Calculated properties

Calculations on a two-dimensional structure of SbSeCl (C2/m, monoclinic) (number of layers: 1) with HSE06+D3 yield a CBM depth below vacuum of 4.7 eV. Calculations on a (001) surface slab of WNiSi (with a thickness of about 10 Å, orientation given in the ordered crystal's own axes) with HSE06 hybrid DFT yield a work function of 4.6 eV. Calculations on hcp Au(11-20) (P6_3/mmc, hexagonal) (slab thickness = 5.7 Å) with DFT-LDA yield a work function of 5.5 eV. In experiments on Au (Fm-3m), the work function is 5.3 eV. With HSE06 hybrid DFT, we obtain for a neutral vacancy on the oxygen sublattice (site 2 of 5) in CrPO5 (Cc, monoclinic) (cell size N_atoms = 28) (remark: doubtful) a computed largest Eg near the Fermi energy of 1.694 eV.